With r2SCAN meta-GGA, we obtain for an Al-on-Ni substitution in LaNiSb2 (P4/nmm) (x_Al = 12.5%) a lattice constant a of 4.407 Å, a lattice constant c of 10.21 Å, a mean distance from the doped site to its 4 nearest neighbours of 2.701 Å and a change in volume per atom of 0.483 %. With r2SCAN meta-GGA, we obtain for a Li-on-Mg substitution in Mg2Rh (I4/mcm) (1-in-16 replacement) a lattice constant a of 6.137 Å, a lattice constant c of 5.809 Å, a mean distance from the doped site to its 4 nearest neighbours of 2.669 Å and a change in volume per atom of -0.849 %. With r2SCAN meta-GGA, we obtain for a Be-on-Sn substitution in IrSn2 (Fm-3m) (x_Be = 12.5%) a lattice constant a of 6.293 Å, a mean distance from the doped site to its 4 nearest neighbours of 2.535 Å and a change in volume per atom of -3.642 %. Experimentally, DyNi2Ge2 (I4/mmm) has a = 4.035, c = 9.758 Å (CeAl2Ga2 type). With DFT (PBEsol), we obtain for DyNi2Ge2 (I4/mmm) a lattice constant a of 4.026 Å and a lattice constant c of 9.665 Å. Calculations on Au substituting for Ir in Y4RuIr (C2/c) (1 in 4) with r2SCAN meta-GGA yield a lattice constant a of 8.992 Å, a lattice constant b of 13.01 Å, a lattice constant c of 6.365 Å, a mean distance from the doped site to its 8 nearest neighbours of 3.063 Å and a change in volume per atom of 1.366 %. Calculations on a Sr-on-Ba substitution in BaPdGa (P6_3/mmc) (x_Sr = 25%) with r2SCAN meta-GGA yield a lattice constant a of 4.379 Å, a lattice constant c of 9.614 Å, a mean distance from the doped site to its 12 nearest neighbours of 3.361 Å and a change in volume per atom of -2.542 %. Calculations on a Sb-on-As substitution in Ga3AlP2As2 (Amm2) (1-in-8 replacement) with r2SCAN meta-GGA yield a lattice constant a of 3.957 Å, a lattice constant b of 7.906 Å, a lattice constant c of 11.18 Å, a mean distance from the doped site to its 4 nearest neighbours of 2.574 Å and a change in volume per atom of 1.596 %. With r2SCAN meta-GGA, we obtain for an Al-on-Mg substitution in ScGaMgO4 (R3m) (1-in-4 replacement) a lattice constant a of 3.293 Å, a lattice constant c of 25.27 Å, a mean distance from the doped site to its 4 nearest neighbours of 1.797 Å and a change in volume per atom of 0.191 %. Calculations on Lu2ZrO5 (Cmcm) with HSE06 hybrid DFT yield a lattice constant a of 4.062 Å, a lattice constant b of 10.96 Å, a lattice constant c of 10.77 Å, a density of 7.218 g/cm³, a mean distance to the nearest neighbour of 2.102 Å and a shortest distance between two atoms of 2.016 Å. With r2SCAN meta-GGA, we obtain for an Ir-on-Te substitution in α-tellurium(IV) oxide (x_Ir = 12.5%) a lattice constant a of 4.895 Å, a lattice constant c of 7.170 Å, a mean distance from the doped site to its 4 nearest neighbours of 1.985 Å and a change in volume per atom of -4.994 %. With r2SCAN meta-GGA, we obtain for Ni substituting for Mn in CsMnF4 (P4/n) (1 in 4) a lattice constant a of 7.831 Å, a lattice constant c of 6.410 Å, a mean distance from the doped site to its 4 nearest neighbours of 1.981 Å and a change in volume per atom of -1.958 %. With r2SCAN meta-GGA, we obtain for Fe substituting for Cu (site 2 of 3) in SrCa2Cu9 (C2/m) (1 in 27) a lattice constant a of 9.077 Å, a lattice constant b of 5.238 Å, a lattice constant c of 8.801 Å, a mean distance from the doped site to its 6 nearest neighbours of 2.530 Å and a change in volume per atom of 0.247 %.